{"compound": "Cd₂HgS₂Te", "space_group": "I4̄m2, No. 119", "method": "Stillinger-Weber (force field)", "bulk modulus [GPa]": 55}
{"compound": "K2AuBr4", "space_group": "P4/mmm", "system": "neutral K vacancy, 28-atom cell", "method": "r²SCAN+SOC", "density of states within about 0.4 eV of the Fermi level [states/eV per atom]": 0.320}
{"compound": "Pt₉SnZr₂", "space_group": "P4/mmm, No. 123", "system": "cobalt substituting for platinum (CoPt) (site 2 of 4), 1 in 18", "method": "DFT-r2SCAN", "lattice constant a [Å]": 4.008, "lattice constant c [Å]": 12.06, "mean distance from the doped site to its 12 nearest neighbours [Å]": 2.811, "change in volume per atom [%]": -0.871}
{"compound": "Ru₂V₅(0 0 1) surface", "space_group": "C2/m, No. 12", "system": "13.1 Å film", "method": "DFT-HSE06", "density of states within about 0.2 eV of the Fermi level [states/eV per atom]": 0.539}
{"compound": "S₂Se₄Sn₃", "system": "nanosheet", "method": "LAK", "electron affinity [eV]": 4.9}
{"compound": "potassium cyanide(0 1 0) surface", "space_group": "Cc, No. 9", "system": "8.7 Å film", "method": "HSE12", "computed band gap [eV]": 7.0}
{"compound": "Mn2Co21B6", "space_group": "Fm-3m", "method": "r²SCAN+rVV10", "density of states within about 0.4 eV of the Fermi level [states/eV per atom]": 0.932, "spin polarisation near the Fermi level [%]": -53.73, "largest spin moment on one atom [μB]": 3.542}
{"compound": "CaSb₂Zn₂(101̄1) surface", "space_group": "P3̄m1, No. 164", "system": "13.6 Å film", "method": "DFT-PBEsol", "ionization energy [eV]": 3.9}
{"compound": "MgAuP", "space_group": "P3m1", "system": "neutral Mg-on-Au antisite (3-fold site), 24-atom cell", "method": "DFT-r2SCAN", "density of states within about 0.4 eV of the Fermi level [states/eV per atom]": 0.176}
{"compound": "Hg₄Mg₂S₂SeTe₃", "space_group": "P1, No. 1", "method": "DFT-r2SCAN", "bulk modulus [GPa]": 45}
{"compound": "Rh4PdAl5", "space_group": "P4/mmm", "system": "(110) surface, 8.3 Å film", "method": "DFT-PBEsol", "work function [eV]": 4.9}
{"compound": "tungsten digermanide", "space_group": "I4/mmm, No. 139", "system": "silicon substituting for germanium (SiGe), 1 in 18", "method": "DFT-HSE06", "substitution energy [eV]": -0.5}